{"formula": "gas-phase dissociation C4F10⁻ (much stretched) → C2F5⁻ + C2F5", "case": "parent molecule: decafluorobutane", "xc": "ωB97M-V//ωB97X-D3(BJ)", "remark": "not checked against measurements", "dissociation energy at 0 K [eV]": 1.86}
{"formula": "reaction SiH2(NH2)⁺(g) → SiH(NH2)⁺(g) + H(g)", "xc": "ωB97M-V//ωB97X-D3(BJ)", "remark": "not checked against measurements", "dissociation energy at 0 K [eV]": 3.95}
{"formula": "gas-phase dissociation Hf(MeCp)(NMe2)2⁺ → Hf(NMe2)2⁺ + MeCp", "xc": "ωB97M-V//ωB97X-D3(BJ)", "remark": "not checked against measurements", "dissociation energy at 0 K [eV]": 4.84}
{"formula": "gas-phase fragmentation of the IrH2Cl2⁻ anion to IrH2Cl⁻ and atomic chlorine", "xc": "ωB97M-V//ωB97X-D3(BJ)", "remark": "not checked against measurements", "dissociation energy at 0 K [eV]": 3.83}
{"formula": "anion dissociation (PF2Br⁻ → PFBr + F⁻, gas phase)", "xc": "ωB97M-V//ωB97X-D3(BJ)", "remark": "not checked against measurements", "dissociation energy at 0 K [eV]": 2.84}
{"formula": "the gas-phase dissociation SnMe3(OCH2CF3)⁻ → SnMe3⁻ + OCH2CF3", "xc": "ωB97M-V//ωB97X-D3(BJ)", "remark": "not checked against measurements; the ion is at best metastable; a dipole-bound anion wouldn't show in this basis", "dissociation energy at 0 K [eV]": 2.18}
{"formula": "gas-phase dissociation Si(CH2SiMe3)(OMe)3⁺ (in loosely held pieces) → Si(CH2SiMe3)(OMe)2⁺ + OCH3", "xc": "ωB97M-V//ωB97X-D3(BJ)", "remark": "not checked against measurements", "dissociation energy at 0 K [eV]": 2.42}
{"formula": "MoO2HCl⁺(g) dissociating from its rearranged geometry to Mo(O)HCl(g) and O⁺(g)", "xc": "ωB97M-V//ωB97X-D3(BJ)", "remark": "not checked against measurements", "dissociation energy at 0 K [eV]": 11.07}